First-principles data

GGA-PBEsol predicts that a single Rh adatom on Zr(0001) has a distance to the nearest Zr atom (at the easiest hop's saddle) of 2.46 Å, a height above the clean surface's outermost atom (at the easiest hop's saddle) of 1.75 Å and a magnitude of its Hirshfeld spin moment (at the easiest hop's saddle) of 0.00 μB.